| Compound | Symmetry | Method | Formation energy per atom [eV/atom] |
|---|---|---|---|
| HgGeSe2 | Pmn2_1 | GGA-PBEsol | -0.17 |
| ilmenite-type SnZnO3 | R-3 | GGA-PBE | -1.51 |
| TaNbO5 (tantalum niobium oxide) | P2/m | GGA-PBE | -2.73 |
| Ga2AsSb | P3m1 | GGA-PBE | -0.21 |